crystal, symmetry, theory, result
OsSbP, P21/c, r2SCAN+rVV10, calculated band-gap energy 0.57 eV
CuIn2PSe2, I-4m2, r2SCAN+rVV10, formation energy -0.47 eV per atom